Simulation summary

Formula & Space group & Method & Refractive index in the long-wavelength limit & High-frequency relative permittivity & RI at 589 nm & Zero-frequency electronic birefringence Δn(0) & Birefringence value (Δn) at λ = 589 nm & Abbe no. \\
\hline
C4H7N8NaO3 & P-1 & r²SCAN+rVV10 shifted to the HSE06 gap & 1.73 & 3.01 & 1.77 & 0.419 & 0.468 & 25 \\